DFT results

## reaction Ni(dmap)2* → Ni(CH3N(CH3)CH2C(CH3)O)(dmap)* + H* on Al-terminated NiAl(100), dmap: 1-dimethylamino-2-propoxide
rev-vdW-DF2 results
remark: this method missed its lab check; a bond is so stretched that an adsorbate may be little more than its pieces; the barrier may be too low, as DFT didn't follow the whole path
activation barrier from the adsorbed reactant: 1.18 eV

## bare Pt(111) surface, ordered monolayer of the phosphonic acid C8H19O3P (R-PO(OH)2 → RPO3H* + ½ H2, R = octyl), molecules packed at 3.75 per nm², 1 to a cell
rev-vdW-DF2 results
number of gauche bonds in the tails: 0 per cell
mean number of bonds to the surface: 2 per molecule
mean bond length from the molecule's O to the surface's Pt: 2.17 Å

## amorphous oxide with a metal composition of In:Ga:Zn = 2:3:1, O atom (bonded to 1 In and 2 Ga; 2.77 Å from the defect) at interstitial H (charge +1; as a hydroxyl; nearest metals Ga at 2.4 Å, In at 2.5 Å, Ga at 2.5 Å, Ga at 2.8 Å and Ga at 3.0 Å)
HSE06 on r²SCAN geometries results
remark: such values missed their lab check; a learned potential made the glass; includes a lasting rearrangement of the glass
quadrupole coupling C_Q of ¹⁷O: 5.77 MHz

## cubic gallium arsenide (#216), substitutional Mn on the Ga site at the As-core undissociated 60° dislocation, Burgers vector 1/2⟨110⟩, line along ⟨110⟩, glide plane (111), core structure: glide set, with a 5/7 ring and a single period, one defect per 16.0 Å of line
HSE06 on r²SCAN geometries results
remark: not checked against measurements
most stable charge state (at the core, Fermi level at mid-gap): -1 e
most stable charge state (in the bulk, Fermi level at mid-gap): -1 e
transition level above the bulk valence band (0/-1, in the bulk): 0.09 eV

## the reactant complex of the gas-phase abstraction Ga(C2H5)3 + Cl → Ga(C2H4)(C2H5)2 + HCl, doublet
PBE0-D3(BJ)//ωB97X-D3(BJ) results
remark: not checked against measurements
enthalpy at 298 K relative to the separated reactants: -215.3 kJ/mol

## IrO2 (P42/mnm), rutile-type structure, in shear on (001) along [010], other stresses relaxed
r²SCAN results
remark: run without spin, though a magnetic state lies lower at the highest stress
volume change (at 21% shear strain): -2.4 %
volume change (at 24.5% shear strain): -3.4 %
volume change (at 28% shear strain): -4.5 %
volume change (at 31.5% shear strain): -5.6 %
volume change (at 35% shear strain): -6.9 %
volume change (at 35.9% shear strain): -7.3 %

## monoclinic ZrO2 (P21/c), N on O's site next to Sr on Zr's site, charge -1, on the O site with 3 Zr at 2.05 to 2.16 Å, atom: Sr with 6 O at 2.29 to 2.64 Å and 1 N at 2.68 Å, part of the defect
r²SCAN results
Bader charge of Sr (ground state): 1.60 e

## chlorine interstitial defect in amorphous In-Ga-Zn oxide of metal composition In:Ga:Zn = 5:1:6, at a site where it rests at charge -1 as a chloride ion, with Cl bonded to Zn at 2.42 Å, Ga at 2.63 Å, Zn at 2.79 Å, In at 2.84 Å, Fermi level at the conduction band minimum, against ½Cl2
HSE results
remark: a learned potential made the glass; not checked against measurements; one site in one model
formation energy (charge -1): -0.86 eV